| Crystal | Symmetry | Method | Result |
|---|---|---|---|
| ZrNb2N | P4/nmm | r2SCAN meta-GGA | formation energy per atom -0.93 eV per atom |
| CoIr₅ | P6̄2m | r2SCAN meta-GGA | total magnetic moment per atom 0.00 μB/atom |
| Fr₂Cd₂Te₂S | C2/m | r2SCAN+SOC | spin-orbit splitting energy Δ0 of the valence band 0.58 eV; spin-orbit-induced spin splitting in the valence band 0.00 meV; spin-splitting parameter α of the valence band 0.00 eV Å; conduction-band spin splitting 0.00 meV; conduction-band spin-splitting constant α 0.00 eV Å |
| Rh₂PtCu | R3m | r2SCAN meta-GGA | L* (CIELAB colour) 89; a* 0.00; b* value 1; chroma in the CIE L*a*b* colour space 1 |